Q: What does r²SCAN give for Cu2ZnMo2O8 (space group P21/c)?
A: The average volume per atom is 13.7 Å3/atom.